reaction Ta(HN(CH3)2)(N(CH3)2)(NH)* → Ta(N(CH3)2)(NH)* + HN(CH3)2* on N-terminated ε-TaN(10-11) by RPBE//rev-vdW-DF2 (remark: this method puts whole depositions too far uphill) -> surface reaction energy ΔE, each adsorbate in its own cell -0.41 eV
clean W(110), reaction Hf(MeCp)2Me(OMe) → C14H19HfO* + H* (by C-H scission; Hf(MeCp)2Me(OMe) = methoxo(methyl)bis(methylcyclopentadienyl)hafnium) at a full inhibitor layer of pyridine (bound by pyridine → C5H4N* + ½ H2; 4.7 per nm²), 1.48 nm² cell, gas at 10 Pa by transition-state theory on r2SCAN+rVV10 (remark: not checked against measurements; the inhibitors move aside, over an unknown barrier; with estimated vibrations) -> Arrhenius activation energy of the reaction from the adsorbed state at 250 °C 2.47 eV, log10 of the forward prefactor in s⁻¹ at 250 °C, with the adsorbed state as the initial state 10.7, log10 of the rate constant from the adsorbed state in s⁻¹ at 250 °C -13.1, log10 of the reactive sticking probability at 250 °C -26.1
monoclinic HfO2 in P21/c, interstitial Ru, net spin 1 μB at charge +1 and 0 μB at charge 0 by r2SCAN + one-dimensional multiphonon theory with HSE06 coupling (remark: other routes probably dominate; such values missed their lab check badly, and real capture can be far faster) -> electron-capture cross section of the +1 charge state at room temperature, direct multiphonon process 6.5e-16 cm²
bare Ru(0001), band of the in-plane vibration of H bonded to three Ru (2 modes per cell) at the reacting site before the step F* + H* → HF (earlier: HF dissociates at a bond to H), 1.0 nm² cell by PBEsol (remark: such values missed their lab check in r2SCAN+rVV10) -> intensity-weighted mean harmonic frequency 822 cm^-1
Zr in place of Hf at the 180° domain wall on (110) in polar orthorhombic (Pca21) Hf0.5Zr0.5O2, with the tetragonal pattern reversed and the polar layers in register, cations ordered in planes that alternate along c, charge 0, defect at (0.5, 0.5, 0) of the non-polar parent's cell, one defect per 74 Å² of wall, wall moving with oxygen crossing the cation plane by r2SCAN+rVV10 (remark: not checked against measurements; depends on the cell's width) -> domain-wall step barrier through the defect, easier direction 0.231 eV, barrier to the wall stepping through the defect in the less favorable direction 0.266 eV, overall energy barrier for the domain wall to pass the defect, easier direction 0.273 eV, overall DW propagation barrier across the defect site (harder direction) 0.273 eV, intrinsic domain-wall motion barrier (no defect) for the same wall area 0.245 eV
bare Co(0001), WF6 adsorbed, 0.84 nm² cell by r2SCAN+rVV10 -> minimum interatomic distance between W of the adsorbed molecule and Co of the substrate surface 2.33 angstrom, minimum interatomic distance between F of the adsorbed molecule and Co of the substrate surface 2.09 angstrom, maximum W-F bond strain in the molecule on adsorption 20 %, q_Bader of the adsorbed molecule -1.30 e
bare Ru(0001) versus amorphous HfO2 with 6.7 OH per nm², initial uptake of tetrakis(dimethylamido)hafnium after the inhibitor hexamethyldisilazane (100 Pa; a layer with a one-molecule gap in each cell wherever it stays), precursor at 10 Pa by transition-state theory on rev-vdW-DF2//r2SCAN+rVV10 (no better than guessing on published processes) (remark: this method missed its lab check on sticking probabilities; first steps on ideal surfaces, not a film's selectivity; one patch of a glass that a learned potential made; this approach missed its lab check on selectivity) -> lg of the substrate-to-substrate uptake rate ratio, Ru(0001) divided by HfO2, T = 150 °C 0.0, lg of the substrate-to-substrate uptake rate ratio, Ru(0001) divided by HfO2, T = 250 °C 0.0, lg of the substrate-to-substrate uptake rate ratio, Ru(0001) divided by HfO2, T = 350 °C 0.2
hydroxylated bixbyite In2O3(111) with 3.4 bridging OH/nm², reaction O-H* + HfCl4 → O-HfCl3* + HCl (first ligand exchange), 1.78 nm² cell by rev-vdW-DF2//r2SCAN+rVV10 (remark: r2SCAN+rVV10 missed its lab check on barriers; other bonds change too; the saddle may be that of another motion) -> energy barrier of the reverse surface reaction, from adsorbed products 0.08 eV, energetic span δE, max(Ej − Ei) with state j after state i, desorption included 1.44 eV
polar orthorhombic (space group No. 29, Pca2_1) HfO2 containing V on 12.5% of cation sites and compensating cation-site vacancies on 3.12% of cation sites, stress-free, one quasi-random Hf27V4O64 cell, uniform polarization reversal through the tetragonal structure by r2SCAN+rVV10 (remark: the tetragonal structure is distorted) -> average displacement of the anions with respect to the cations 0.441 angstrom, anion effective charge Z_eff averaged over its displacement -1.87 e
cubic indium phosphide in F-43m, in uniaxial strain normal to (100), lateral lattice held by RPBE -> tensile Cauchy stress σ at a strain of 1.2% 0.95 GPa, tensile Cauchy stress σ at a strain of 3% 2.35 GPa, tensile Cauchy stress σ at a strain of 6% 4.51 GPa, tensile Cauchy stress σ at a strain of 9% 6.50 GPa, tensile Cauchy stress σ at a strain of 12% 8.29 GPa, tensile Cauchy stress σ at a strain of 15% 9.86 GPa
monoclinic (P21/c) HfO2 with Y on 6.25% of the cation sites and Ta on 6.25% of the cation sites, stress-free, one quasi-random Hf28Y2Ta2O64 cell by r2SCAN+rVV10 -> tr(ε^S)/3 (static, relative) 17.9, lowest principal low-frequency permittivity at constant strain, electronic plus ionic 14.5, second-largest principal static permittivity at constant strain 18.7, highest principal static k value at fixed strain 20.4
pair of bare Cu(111) and, as its reference, amorphous Al2O3 with 7.2 OH/nm², initial uptake of trichloro(cyclopentadienyl)hafnium with no inhibitor, precursor at 10 Pa by transition-state theory on r2SCAN+rVV10 (no better than guessing on published processes) (remark: this method missed its lab check on sticking probabilities; first steps on ideal surfaces, not a film's selectivity; one patch of a glass that a learned potential made; the limits are for a further step that takes 1 s or no time; the slab has a lower form; this approach missed its lab check on selectivity; uptake on Al2O3 may be too high) -> lower limit of log_10[R_uptake(Cu(111))/R_uptake(Al2O3)] at 150 °C -2.9, lower limit of log_10[R_uptake(Cu(111))/R_uptake(Al2O3)] at 250 °C -5.7, lower limit of log_10[R_uptake(Cu(111))/R_uptake(Al2O3)] at 350 °C -7.6, log10(uptake rate on Cu(111) / uptake rate on Al2O3) at 150 °C, upper limit 0.0, log10(uptake rate on Cu(111) / uptake rate on Al2O3) at 250 °C, upper limit 0.0, log10(uptake rate on Cu(111) / uptake rate on Al2O3) at 350 °C, upper limit 0.0
a-InGaZnO (In:Ga:Zn = 2:2:1), Ga atom (bonded to 4 O at 1.82 to 1.89 Å) (the higher in coupling of 2 such), defect-free, quenched sample 7 by r2SCAN (remark: such values missed their lab check; a learned potential made the glass) -> ⁷¹Ga quadrupolar coupling constant C_Q 15.8 MHz, EFG asymmetry parameter η 0.49
the reaction CH3CHCH2* → CH2CHCH2* + H* on Rh(111) precovered with 9.9 CO per nm², 1.01 nm² cell by harmonic transition-state theory on r2SCAN+rVV10//rev-vdW-DF2 (remark: the same calculation in rev-vdW-DF2 missed its lab check on clean surfaces' barriers; any barrier to entering the layer is left out; the slab's lower magnetic state isn't used) -> log10 of the reactive sticking probability at 300 °C, assuming no blocking by the layer -1.1
the reaction AlH2F* → AlH2* + F* on Al-terminated Al3Ti(110) by optB88-vdW//rev-vdW-DF2 (remark: the same calculation in rev-vdW-DF2 missed its lab check) -> activation energy from the adsorbed reactant 0.58 eV, transition-state energy referenced to the vapour-phase reactant -1.22 eV
monoclinic zirconia in P21/c, carbon substitutional on oxygen, charge +3, spin 1/2, on the O site with 3 Zr at a mean 2.09 Å, about C1 symmetry, nucleus: O with 1 C at 1.39 Å and 3 Zr at 2.21 to 2.65 Å, 1.39 Å from the atom with the most spin by HSE06 -> Fermi contact hyperfine coupling a_iso of ¹⁷O -10.5 MHz, ¹⁷O dipolar hyperfine coupling T (A∥ = a_iso + 2T) -15.0 MHz, ¹⁷O quadrupolar coupling constant CQ -7.78 MHz, EFG asymmetry parameter η 0.66, local spin population from Voronoi analysis 0.095 electrons, l = 0 projected spin population in the atom's PAW sphere 0.002 electrons
a free-standing (101) film of 8 cation layers cut from polar orthorhombic (Pca21) Hf0.5Zr0.5O2, polar axis c, Hf and Zr in alternate planes, with 3 H2O taken up on each face per 37 Å² cell by r2SCAN on r2SCAN+rVV10 geometries (remark: not checked against measurements; it may have no barrier to the lower form; sensitive to the arrangement of H; only metastable) -> vacuum-level shift on going from the negatively to the positively polarised face -2.86 eV
Hf0.5Zr0.5O2 in the polar orthorhombic Pca2_1 phase, (011) film at +1% biaxial strain, one quasi-random Hf16Zr16O64 cell by PBEsol (remark: not checked against measurements) -> tr(ε^S)/3 (static, relative) 25.3, static dielectric constant perpendicular to the film plane at constant strain 26.4, ε∞ (mean) 5.33, static dielectric constant along the long a axis at fixed strain 22.1, low-frequency dielectric constant along [010], clamped cell 27.7, static dielectric constant along the polar c axis at fixed strain 26.0
tetragonal hafnium silicate in I41/amd, hafnium vacancy defect neighboring an oxygen vacancy defect, charge -3, spin 1/2, about Cs symmetry, nucleus: O with 1 Si at 1.63 Å and 2 Hf at 2.12 to 2.26 Å, 1.63 Å from the atom with the most spin, mean of 2 alike by HSE06 -> ¹⁷O HFC principal value Aii (lowest in magnitude) -28.3 MHz, principal component of A(¹⁷O) with the second-largest magnitude -28.9 MHz, largest-magnitude principal value of the ¹⁷O hyperfine tensor -58.2 MHz, core contribution to the ¹⁷O Fermi contact term 7.34 MHz
orthorhombic LaAl in Cmcm, r2SCAN structure, axes c < b < a by r2SCAN+SOC -> areal ballistic conductance for transport normal to the (001) plane 0.245 ×10¹⁵ S/m², areal ballistic conductance for transport normal to the (100) plane 0.145 ×10¹⁵ S/m², areal ballistic conductance for transport normal to the (010) plane 0.199 ×10¹⁵ S/m², areal ballistic conductance for transport normal to the (110) plane 0.183 ×10¹⁵ S/m², areal ballistic conductance for transport normal to the (101) plane 0.234 ×10¹⁵ S/m², areal ballistic conductance for transport normal to the (011) plane 0.236 ×10¹⁵ S/m²
reaction in water in which the HO2⁻ anion oxidizes the Si–H bond of Si(OH)F2-H, 3 further explicit waters, etchant at 1 mol/L, multistep oxidation by ωB97M-V/SMD//B3LYP-D4 (remark: this method missed its lab check; probably too high, as this functional overestimates saddles with a long O-O bond) -> gas-phase electronic energy term in the Gibbs free energy barrier ΔG‡ at 25 °C 113.2 kJ/mol, solvation part of ΔG_act (continuum model, T = 25 °C) -13.4 kJ/mol, zero-point component ΔE_ZPE of the Gibbs activation energy at 25 °C -14.9 kJ/mol, thermal enthalpy contribution to the Gibbs free energy of activation at 25 °C 1.4 kJ/mol, activation entropy term −TΔS‡ at 25 °C -3.3 kJ/mol
a-Si3N4 surface bearing 4.3 NH2 groups and 4.3 NH groups per nm², reaction [C8H17O3P]H* + RuO4 → [C8H17O3P]ORuO2(OH)* at a full inhibitor layer of octylphosphonic acid (bound by OctPO3H2 + NH2* → PC8H18O3* + NH3; 4.3 per nm²), 1.16 nm² cell, gas at 10 Pa by transition-state theory on HSE06-D3(BJ)//r2SCAN+rVV10 (remark: not checked against measurements; its edge-sharing tetrahedra may be unusually reactive; its electronic state is in doubt; one patch of a glass that a learned potential made; the slab has a lower form; with estimated vibrations) -> Arrhenius activation energy of the reaction from the adsorbed state at 250 °C 0.77 eV, log10 of the rate constant from the adsorbed state in s⁻¹ at 250 °C 5.0, log10 of the rate constant of the reverse reaction in s⁻¹ at 250 °C -13.4, log10 of the reactive sticking probability at 250 °C -7.7
gaseous VH3⁺, quartet, rearranged, cation of: vanadium trihydride by ωB97X-D3(BJ) -> Hirshfeld charge on V 0.91 e, lowest H Hirshfeld atomic charge -0.10 e, highest net charge on an individual hydrogen atom from Hirshfeld population analysis 0.11 e, unpaired spin population on vanadium from Hirshfeld analysis 2.97, lowest spin population on an individual hydrogen atom from Hirshfeld analysis -0.02, highest H Hirshfeld spin population 0.03
NaCl-type AlN with 16.7% Ca and 16.7% Zr substitution on the cation sublattice, stress-free, one quasi-random Al32Ca8Zr8N48 cell by r2SCAN+rVV10 -> volume per cation 20.59 Å^3
decomposition step of surface-bound cyclic CH(CH2CH3)CH2CH2CH2CH2 to cyclic C(CH2CH3)CH2CH2CH2CH2 plus adsorbed H on Ir(211) by rev-vdW-DF2 (remark: this method missed its lab check) -> activation energy from the adsorbed reactant 0.41 eV, transition-state energy referenced to the vapour-phase reactant -0.58 eV
interstitial H near the interface of amorphous Al2O3 on β-Ga2O3(-201), 5.3 Å into the amorphous Al2O3 from interface 1, bonded to 1 O at charge +1, bonded to 2 Al at charge -1 by HSE06 (remark: one site in one model; one charge is only metastable; this method missed its lab check; includes rebonding) -> mass-weighted distortion ΔQ (+1/0) 9.8 amu^½ Å
one Zr atom on freestanding graphene with a single C vacancy surrounded by 3 substitutional N atoms in place of its rim atoms by HSE06+rVV10 on r2SCAN+rVV10 geometries (remark: not checked against measurements; leaving the opening costs more) -> cross-layer diffusion barrier starting at the landing site 2.21 eV
cubic hafnium carbide in Fm-3m, copper interstitial defect by optB86b-vdW on r2SCAN geometries (remark: not checked against measurements) -> heat of solution of Cu from bulk copper 5.58 eV
a-InGaZnO (In:Ga:Zn = 5:1:6), In atom (bonded to 4 O; to 5 O without the defect; 2.25 Å from the defect) at an O vacancy (charge +2; the missing O was bonded to 4 In; nearest metals In at 1.7 Å, In at 2.1 Å, In at 2.3 Å, In at 2.5 Å and Zn at 3.2 Å) by r2SCAN (remark: not checked against measurements; a learned potential made the glass; includes a lasting rearrangement of the glass; without the cell's charged background, about 0.2 eV higher per unit of positive charge; with the core hole its sign may differ) -> initial-state contribution to the In 1s binding energy shift from the average over In atoms in the defect-free film 0.51 eV, initial-state contribution to the In 1s binding energy shift, referenced to the same atom with no defect present 0.34 eV
α-cristobalite SiO2(101) with 4.9 single silanols per nm², reaction O-SiMe3* + N2O → O-SiMe2(OMe)* + N2 (oxidant's insertion; following O-H* + SiMe3(NMe2) → O-SiMe3* + HNMe2; the grafted Si is bonded to one O of the surface), 1.63 nm² cell by transition-state theory on RPBE//r2SCAN+rVV10 (remark: not checked against measurements) -> log10 r (r in s⁻¹ per free site), from the gas phase at 1 Torr and 100 °C -36.7, log10 r (r in s⁻¹ per free site), from the gas phase at 1 Torr and 200 °C -28.5, log10 r (r in s⁻¹ per free site), from the gas phase at 1 Torr and 300 °C -23.1, log10 r (r in s⁻¹ per free site), from the gas phase at 1 Torr and 400 °C -19.3
hydrolysis of the Si-H bond of SiH(GeH3)F-H (SiGe cluster model) in water, 3 further explicit waters, in pure water, associative path by LC-ωPBE-D3(BJ)/SMD//B3LYP-D4 (remark: this method missed its lab check; the change with temperature is unreliable) -> log10 of the reaction rate per bond in 1/s from the Eyring equation for pure water at 80 °C 0.6, log10 of the reaction rate per bond in 1/s from the Eyring equation for pure water at 160 °C 1.5
zinc-blende GaAs in F-43m, interstitial C, charge 0, spin 1, about Cs symmetry, nucleus: Ga with 1 C at 1.97 Å and 3 As at 2.43 to 2.54 Å, 1.97 Å from the atom with the most spin, the lower in isotropic coupling's size of 2 such by PBEsol on HSE06 geometries -> local spin population from Voronoi analysis 0.030 electrons